Simulation summary

rock salt yttrium arsenide (Fm-3m)
functional: HSE06+SOC
300 K thermoelectric power (TEP) without doping: -12 μV/K
600 K thermoelectric power (TEP) without doping: -21 μV/K
900 K thermoelectric power (TEP) without doping: -26 μV/K

Cu2 S1 Se1 Te1 Zr1 (C2/m)
functional: r2SCAN+SOC
remark: The undoped crystal's own electrons and holes change the coefficient by 10 μV/K or more up to 10¹⁹ per cm³ at 600 K and up to 10¹⁹ at 900 K, and the second set's often at heavier doping and lower temperature too. Those values hang on the gap, and on giving electrons and holes the same relaxation time. r2SCAN usually makes a gap too narrow. HSE06 gives these bands a gap of 0.70 eV
undoped thermopower at room temperature with ∇T along the direction of best electrical conduction: 317 μV/K
undoped thermopower at 600 K with ∇T along the direction of best electrical conduction: 188 μV/K
undoped thermopower at 900 K with ∇T along the direction of best electrical conduction: 136 μV/K
intrinsic thermopower along the second most conductive direction at room temperature: 413 μV/K
intrinsic thermopower along the second most conductive direction at 600 K: 261 μV/K
intrinsic thermopower along the second most conductive direction at 900 K: 218 μV/K

3R-silver gallium oxide
functional: r2SCAN+SOC
remark: The undoped crystal's own electrons and holes change the coefficient by 10 μV/K or more up to 10¹⁸ per cm³ at 900 K, and the second set's often at heavier doping and lower temperature too. Those values hang on the gap, and on giving electrons and holes the same relaxation time. r2SCAN usually makes a gap too narrow. HSE06 gives these bands a gap of 2.01 eV
Seebeck coefficient S_a of the undoped material at 600 K: -249 μV/K
Seebeck coefficient S_a of the undoped material at 900 K: -140 μV/K
Seebeck coefficient along c at zero doping and T = 600 K: -600 μV/K
Seebeck coefficient along c at zero doping and T = 900 K: -422 μV/K

copper(I) sulfate (Cu2SO4) (Fddd)
functional: r2SCAN+SOC
Seebeck coefficient S_a of the undoped material at 900 K: -281 μV/K
undoped thermopower at 900 K with ∇T along b: -804 μV/K
Seebeck coefficient along c at zero doping and T = 900 K: -600 μV/K